DFT results

compound; space group; system; theory; remark; result; experiment
MnRu₃Ga₄; Im3̄m, no. 229; -; r2SCAN; -; magnetic moment 0.00 μB/atom; -
ScHf₆N₈; Fm3̄m, no. 225; -; r2SCAN; -; "shear modulus 185 GPa; Young's modulus 447 GPa"; -
BaIrAl; P4/nmm, no. 129; -; r²SCAN+rVV10; -; "shear modulus 17 GPa; Young's modulus 43 GPa"; -
KSc₃O₅; Cmcm, no. 63; -; r²SCAN+rVV10; -; "shear modulus 72 GPa; Young's modulus 183 GPa"; -
Sc₂TiTa₂S; P4/nmm, no. 129; -; PBEsol; -; "shear modulus 56 GPa; Young's modulus 142 GPa"; -
KY₂CuSe₄; Cmcm, no. 63; -; r²SCAN+rVV10; -; bulk modulus 51 GPa; -
Fe3AlSi2; P4/mmm; -; r2SCAN; -; bulk modulus 247 GPa; -
Pt₃Ga₂Si₄(113) slab; P4/mbm, no. 127; -; r2SCAN; -; surface energy 1.16 J/m2; -
Ta₃Co₄Zn; R3̄m, no. 166; -; r2SCAN; -; theoretical band gap 0.00 eV; -
Mg6Cu16Si7-type Zr₆Ni₁₆Ge₇; -; Hᵢ; r2SCAN; -; change of the cell's net moment with one H atom added 0.00 μB; -
Ag₂BeO₄; P4/nmm, no. 129; -; r²SCAN+rVV10; -; "shear modulus 46 GPa; Young's modulus 122 GPa"; -
Ni₇PdAl₂; P4/m, no. 83; -; r2SCAN; -; bulk modulus 200 GPa; -
Ge₂₀Si₃; Pm3̄n, no. 223; -; r2SCAN; -; bulk modulus 65 GPa; -
Ti₂Pb₂N; P3̄m1, no. 164; -; r2SCAN; -; volume 19.6 Å³/atom; -
full-Heusler MgPd₂Sb(111) slab; -; -; r2SCAN; -; work function 4.75 eV; -
Zr5CN4; P63/mmc; (10-12) surface; r2SCAN; -; work function 3.02 eV; -
VRu₄Ge₃; Im3̄m, no. 229; -; r2SCAN; -; "shear modulus 99 GPa; Young's modulus 263 GPa"; -
Sr₂CaPtSbTe₂; P6₃/mmc, no. 194; -; r2SCAN; -; volume 31.5 Å³/atom; -
Cu5O4Cl; P21/m; -; r²SCAN+U+rVV10; -; formation energy -0.73 eV/atom; -
Mg₅Bi₂Se₂; I4̄2d, no. 122; -; r²SCAN+rVV10; -; formation energy -0.79 eV/atom; -
Sc₅Te₄Se₄(001) slab; P2/m, no. 10; -; r²SCAN+rVV10; -; surface energy 0.14 J/m2; -
Ti2O3; C2/c; -; r²SCAN+U+rVV10; -; "density 4.49 g/cm³; energy above competing phases 5 meV/atom"; Ti2O3 (R-3c): density = 4.486 g/cm³ (298 K)
Ta₅As₄; I4/m, no. 87; -; r2SCAN; -; formation energy -0.60 eV/atom; -
ordered Li₂Rh₂Pd₄Ge₁.₅Si₁.₅(100) slab; C2/m, no. 12; -; RPBE; on (100), C next to Pd, O to Si; "barrier to splitting adsorbed CO2 in RPBE 1.16 eV; transition-state energy for splitting CO2 in RPBE 1.02 eV"; -